Simulation summary

low-density a-InGaZnO4 model with ρ = 5.53 g·cm⁻³, O atom (neighbours Zn at 1.96 Å (which has 4 O), Zn at 2.09 Å (4 O), In at 2.11 Å (5 O), In at 2.30 Å (5 O)), quenched sample no. 7, free of defects, convolved with a 1 eV broadening function, energies calibrated on the observed peak of ZnO by r2SCAN with a full core hole (remark: not checked against measurements; a learned potential made the glass) => peak absorption cross section at the oxygen K edge (1st peak out of 2) 1.08 Mb, oxygen K-edge photoabsorption cross section at peak 2 of 2 0.97 Mb